| Crystal | Symmetry | Theory | Result |
|---|---|---|---|
| CaRh2IrGa4 | R-3m | r²SCAN | ε_2 at 0.5 eV excluding the intraband (Drude) term 31; ε_2 at 0.75 eV excluding the intraband (Drude) term 37; ε_2 at 1 eV excluding the intraband (Drude) term 26; ε_2 at 1.25 eV excluding the intraband (Drude) term 22; ε_2 at 1.5 eV excluding the intraband (Drude) term 19; ε_2 at 2 eV excluding the intraband (Drude) term 20 |
| Rb5CuCl6 | C2/m | r2SCAN+rVV10 | hole effective mass along [101] 42 m_0 |